DFT results

[r2SCAN meta-GGA] CaY2O4 in Fd-3m, (100) surface, ending in half a plane of Ca over 2 O, from the bulk band edges: IP = 5.31 eV
[HSE06 hybrid DFT] O-form phosphorus(V) oxide, (110) slab, O-terminated, with O and P beneath, from the bulk band edges: E_vac − E_CBM = 4.23 eV
[HSE06 hybrid DFT] zinc-blende gallium antimonide in F-43m, V_Ga-H_i associate: complex binding energy (positive = bound) for V_Ga^{2-} + H_i^{+} → (V_Ga–H_i)^{-} = 1.40 eV, complex binding energy (positive = bound) for V_Ga^{3-} + H_i^{+} → (V_Ga–H_i)^{2-} = 1.57 eV
[r²SCAN with HSE06 band edges] monoclinic ordered Ga0.75Al0.25N in Cm, N_Ga defect, 2a (0, 0, 0): free-to-bound emission linewidth at 300 K (hole capture in charge state 0) = 0.52 eV
[r²SCAN+rVV10 with HSE06 band edges] molybdic oxide-II in P2_1/m, Cu_i defect, host decomposition products as atomic reservoirs (remark: further charges may be stable): charge-state +3 formation energy (EF at the VB maximum) = -3.16 eV, charge-state +2 formation energy (EF at the VB maximum) = -2.63 eV, charge-state +1 formation energy (EF at the VB maximum) = -0.86 eV, charge-state 0 formation energy (EF at the VB maximum) = 1.97 eV
[r²SCAN+rVV10 with HSE06 band edges] tetragonal AgCdCuGeSe4 in I-4, N_Se defect: ε(0/−) − Ev = 0.05 eV, Ec − ε(0/−) = 0.76 eV
[r²SCAN+rVV10 with HSE06 band edges] tetragonal AgCuGaInTe4 in I-4, vanadium replacing Cu, defect formation energy minimized over growth conditions: E_form (EF at midgap) = 1.27 eV
[r²SCAN with HSE06 band edges] Al2O3 in Pbcn, interstitial Li (remark: further charges may be stable): number of unpaired spins in charge state +1 = 0.00, number of unpaired spins in charge state 0 = 1
[r2SCAN meta-GGA] cubic AsCu3O4 in P-43m, (111) slab, terminated by a half layer of O, with 3 O beneath and, on the other side, terminated by a half layer of O, with Cu3As beneath: mean tensile surface stress τ (in-plane average) = 1.2 N/m
[HSE06 hybrid DFT] BiMnO(AsO4) in P-1, (001) surface, ending in O over As, from the bulk band edges: IP = 7.37 eV
[r2SCAN meta-GGA] TaCr2 in Fd-3m, (110) surface, ending in half a plane of Cr over TaCr: tensile surface stress τ averaged over in-plane directions = 3.9 N/m
[r²SCAN with HSE06 band edges] tetragonal Mg3N4SrTi in I4_1/a, Mg_Sr defect, defect formation energy minimized over growth conditions: E_form (EF at midgap) = 1.71 eV
[r2SCAN meta-GGA] beta-silicon nitride, Hf_Si defect (remark: some electrons of Hf_Si(-2) may be the host's own): ε(−/2−) − Ev = 4.46 eV
[r²SCAN+rVV10 with HSE06 band edges] monoclinic hafnium triselenide in P2_1/m, F_Se defect, lattice site 2e (0.74, 0.25, 0.45), growth environment where the defect forms most readily: E_form (EF at midgap) = 1.33 eV
[r2SCAN meta-GGA] tetragonal Li2Sr3 in P4_2/mnm, (001) slab, terminated by a half layer of Sr, with Li beneath: WF = 2.72 eV
[r²SCAN+rVV10] triclinic CuP10 in P-1, (100) slab, terminated by 4 P, with 3 P beneath: outward displacement of the outermost P atoms relative to the slab centre = 0.04 Å
[r²SCAN with HSE06 band edges] Si2ON2 in Cmc21, Si vacancy, in the growth that favours it most (remark: further charges may be stable): E_form (EF at midgap) = 9.02 eV
[DD-RSH-CAM] clinopyroxene zinc metasilicate in C2/c, V_O defect, at (0.12, 0.09, 0.64), Wyckoff 8f (remark: further charges may be stable; From another starting structure this defect rearranged the whole cell, so a lower form exists, its energies are upper limits, and its levels may be wrong): ε(2+/0) − Ev = 4.90 eV, Ec − ε(2+/0) = 2.93 eV
[r²SCAN+rVV10] orthorhombic SSe2Sr3 in Immm, (010) slab, SSe2Sr3-terminated, with SSe2Sr3 beneath: E_surf = 0.53 J m⁻²
[r²SCAN+rVV10 with HSE06 band edges] monoclinic HLiO3PTl in C2, Cl_O defect, Wyckoff position 4c at (0.15, 0.56, 0.59), chemical potentials set by the host's decomposition phases: E_form (EF at midgap) = 1.92 eV
[r2SCAN meta-GGA] SrPtZn in Pnma, (001) surface, ending in Sr over Pt: E_surf = 0.89 J m⁻²
[r²SCAN with HSE06 band edges] orthorhombic BaCu6Ge2S8 in Pbcm, vanadium replacing Cu, lattice site 8e (0.05, 0.0, 0.63), growth environment where the defect forms most readily (remark: further charges may be stable): E_form (EF at midgap) = 2.27 eV
[r²SCAN with HSE06 band edges] bodieite (Bi2O10STe2), V_Te defect, defect formation energy minimized over growth conditions (remark: further charges may be stable): E_form (EF at midgap) = 3.15 eV
[r²SCAN+U] Ni2Si0.125Ge0.875O4 in Fd-3m, configurationally random alloy: average magnitude of the local Ni spin moment (atomic spheres) = 1.70 Bohr magnetons, average magnitude of the local O spin moment (atomic spheres) = 0.07 Bohr magnetons
[r2SCAN meta-GGA] D022 hafnium trialuminide, (001) slab, terminated by 2 Al, with HfAl beneath: WF = 4.29 eV
[r²SCAN with HSE06 band edges] orthorhombic barium digermanide in Pnma, V_Ge defect, Wyckoff site 4c, atomic coordinates 0.42, 0.25, 0.59: number of unpaired spins in charge state +2 = 0.00, number of unpaired spins in charge state +1 = 1, number of unpaired spins in charge state 0 = 2
[r²SCAN with HSE06 band edges] rhombohedral Ba6Nb4O18Sn in R-3m, Sn_Nb defect, Wyckoff site 6c, atomic coordinates 0, 0, 0.28 (remark: further charges may be stable): emission linewidth at 300 K for electron capture by the 0 charge state = 0.67 eV
[r2SCAN meta-GGA] tetragonal AsCr2 in P4/nmm, (100) slab, AsCr2-terminated, with AsCr2 beneath: WF = 4.31 eV
[r²SCAN+U] trigonal F6GaInNi in P312, (11-20) slab, F-terminated, with F and F beneath, from the bulk band edges: E_vac − E_CBM = 3.17 eV
[r2SCAN meta-GGA] In2.167Sc3.833WO12 in R-3, configurationally random alloy: formation energy = -2.96 eV/atom
[r2SCAN meta-GGA] triclinic BrF3RbSb in P-1, (001) slab, F-terminated, with Rb beneath, from the bulk band edges: IP = 6.22 eV
[r²SCAN with HSE06 band edges] monoclinic Cu2S2SiTe2Zn in C2, vanadium replacing Zn: number of unpaired spins in charge state +1 = 2, number of unpaired spins in charge state 0 = 3